DFT results

hafnium vanadium germanide (HfVGe) (space group P4/nmm, No. 129) by r2SCAN+rVV10 => G 87 GPa, Young's modulus 219 GPa
yttrium vanadium oxide (YVO3) (space group Pnma, No. 62), (121) surface plane by PET-MAD, on structures that it relaxed and DFT didn't (remark: on (121), with the saddle 0.93 eV below the gas) => activation energy for dissociative chemisorption of H2O(g) (ML potential energies and geometries) 0.00 eV
Dy3Ag3Sb4 (space group I-43d) by HSE (remark: 4f levels left out) => computed electronic band gap 0.91 eV
Bi2 O13 P4 (space group C2/c, No. 15) by DD-r2SCANH with spin-orbit coupling => computed electronic band gap 7.04 eV
Sc2O3 (space group R-3c) by r²SCAN => ε_inf 4.39, lowest optical phonon frequency at Γ 209 cm-1, wavenumber of the highest vibrational mode at the Brillouin zone center with TO–LO splitting 729 cm-1; vs measured: Sc2O3 (Ia-3): electronic permittivity = 4 (square of refractive index)
ThCr2Si2-type LaCo2Si2 by r²SCAN => max. atomic moment 0.77 μ_B, saturation magnetization 0.00 T, modulus of the electron spin polarization P(EF) 0.00 %, energy of the lowest non-ferromagnetic order relative to the ferromagnetic state -11 meV per magnetic atom
Sr24Sn3SiO32 (space group Pm-3m) by r2SCANh => computed band-gap energy (incl. SOC) 3.14 eV, crystal density 4.89 g/cm^3, energy above the lowest-energy combination of other phases 89 meV per atom
Co2Si-type Pd2Sn by r²SCAN => computed electronic band gap 0.00 eV; vs measured: band gap = 0 eV (C37, a metal, no gap)